Computed values

| Formula | Space group | Case | Functional | Remark | net magnetic moment μ [μ_B/atom] |
|---|---|---|---|---|---|
| VTaSe₂Te₂ | P6̄m2 | using the TaNbSe₂Te₂ cell parameters | LDA | - | 0.12 |
| Cr₄FeMnO₈ | Imm2 | - | r2SCAN | - | 0.07 |
| MnC₂O₆ | P2₁/c | under biaxial strain of +2.4% in the (001) plane | LDA | - | 0.33 |
| Ru₂PbBaO₆ | Imm2 | - | PBE | - | 0.38 |
| Co3O4 | Fd-3m | - | LDA (VWN) | doubtful: the run may have ended in a false, metastable or unconverged electronic or spin state | 0.43 |
| VMoSe₄ | P6̄m2 | - | r2SCAN | - | 0.16 |
| Mn₂AsPS₆ | - | two-dimensional (2D) nanosheet, +6% in-plane biaxial strain | HSE06 | - | 0.80 |
| AgEuO₂ | R3̄m | - | r2SCAN | - | 1.50 |
| ilmenite-type MnSnO3 | R-3 | - | r2SCAN0 | - | 0.00 |
| Cr₂MgO₄ | Cmc2₁ | under uniaxial strain of +1% in the [001] direction | LDA | - | 0.00 |
| RuFe4 | Fmmm | +5.4% shear strain between [001] and [100] | vdW-DF-cx | - | 1.97 |
| RuCo₃GeSi₃ | R3 | - | PW91 | - | 0.12 |
| CoCl₂ | - | two-dimensional (2D) nanosheet, +3.6% in-plane biaxial strain | PBE | - | 1.00 |
| ReTi₃S₅Se₃ | P3m1 | using the Mo₃ReS₅Se₃ cell parameters | HSE06 | - | 0.06 |
| CoFe₂Mn | Cmmm | - | PBEsol | - | 1.82 |
| Co₅B₃O₉F | Cm | - | PBE+U | - | 0.17 |